DFT results

PBEsol run on La3Ta2N6(101) in I4/mmm, #139, t_film = 4.0 Å finished: surface energy per unit area = 1.33 J m⁻²
SevenNet-l3i5 (machine-learned potential) run on Mg2Sc3Pd4(0001) in P-3m1, #164, t_film = 8.7 Å finished: surface energy per unit area = 0.76 J m⁻²